First-principles data

Al5PSb4 in No. 82 was studied in DFT-PBEsol, where its formation energy per atom equals -0.20 eV atom⁻¹.
Within DFT-HSE06, BaCdCu2O4 in No. 65 is found to have a formation energy per atom of -1.01 eV atom⁻¹.
LaPdNi4 in No. 65 was studied in optB88-vdW (remark: doubtful: it includes the strain energy of another functional's geometry), where its formation energy per atom equals -0.34 eV atom⁻¹.
MgSO4 (magnesium sulfate) in No. 31 was studied in r2SCAN+D4 (remark: doubtful: it includes the strain energy of another functional's geometry), where its formation energy per atom equals -2.21 eV atom⁻¹. When MgSO4 (orthorhombic) is measured, the formation enthalpy is -1284.9 kJ/mol, or -2.2195 eV/atom (298 K).